Computed values

V_O near the orthorhombic Hf0.5Zr0.5O2(100)/amorphous SiO2 interface, 5.0 Å into the amorphous SiO2 from interface 1, total charge 0, reaction: Si-Si + H2O → Si-OH + H-Si by HSE (remark: one path at one site in one model; may include a change elsewhere in the stack; the products have a lower arrangement; not checked against measurements) -> reverse barrier 2.41 eV